| crystal | space group | system | functional | remark | substitution energy [eV] |
|---|---|---|---|---|---|
| stibnite Sb2S3 | #62 | point defect Ge(Sb) (3-fold site), 1 in 16 | SevenNet-0 (machine-learned potential) | doubtful: it includes the strain energy of another functional's geometry | 0.26 |